diamond cubic Si (space group Fd-3m), interstitial Rh, charge 0, spin 1/2, about C2v symmetry, nucleus: Si with 4 Si at 2.34 to 2.36 Å, 4.84 Å from the atom with the most spin, mean of 2 alike
functional: HSE06
remark: sensitive to the k-mesh; the isotropic part lacks core polarization
smallest-magnitude principal value of the ²⁹Si hyperfine tensor: 4.22 MHz
²⁹Si hyperfine parameter A$_2$ (principal values ordered by magnitude): 4.31 MHz
²⁹Si principal hyperfine coupling constant of largest magnitude: 4.86 MHz